We ran r2SCAN+rVV10 on the reaction Si-O + H2 → Si-H + H-O of one molecule with one Si-O bond in amorphous SiO2 (at one 1.63 Å bond picked as typical, with the attacked Si bonded to 4 O, and the leaving O to 2 Si at an angle of 142° to the bond) (remark: barely checked against measurements; a learned potential made the glass; probably about 0.2 eV too low, to judge by coupled cluster on molecules) and found that its transition-state energy relative to the gas-phase molecule and pristine glass is 2.68 eV and its barrier height from the molecule's lowest-energy configuration adjacent to the bond is 2.80 eV. When an O atom (bonded to 2 In and 2 Zn; 3.65 Å from the defect) at interstitial H (charge +1; as a hydroxyl; nearest metals Ga at 2.5 Å, In at 2.7 Å, Zn at 3.0 Å, In at 3.2 Å and Ga at 3.6 Å) in melt-quenched amorphous InGaZnO<sub>4</sub> (quench rate 270 K/ps) is calculated with HSE06 on r2SCAN geometries (remark: such values missed their lab check; a learned potential made the glass; the sign means little, as η is near 1), the ¹⁷O quadrupolar coupling constant C_Q is 1.91 MHz.